crystal & space group & functional & remark & enthalpy of mixing ΔH$_{mix}$ from the P6/mmm end members LaRh$_{2}$Zn$_{3}$ and LaRh$_{2}$In$_{3}$ [meV atom⁻¹] \\
\hline
La2Rh4Zn5In & Cmmm & PET-OMat-S (machine-learned potential) & doubtful: the cell and its end members may not have kept one structure & 4.650 \\
orthorhombic LaRh$_{2}$ZnIn$_{2}$ & Cccm, No. 66 & DFT (PBEsol) & doubtful: the cell and its end members may not have kept one structure & 11.97 \\